## monoclinic ZrO2 [P21/c], Ti on Zr's site next to a vacancy of O, charge 0, spin 1, on the O site with 3 Zr at a mean 2.09 Å, about C1 symmetry, nucleus: Zr with 6 O at 2.04 to 2.16 Å, 4.14 Å from the atom with the most spin
DD-PBE0 on HSE06 geometries results
remark: hardly checked against measurements for such a metal; the isotropic part is numerically unsure by about 3 MHz; the isotropic part lacks core polarization
isotropic ⁹¹Zr hyperfine coupling a: -21.7 MHz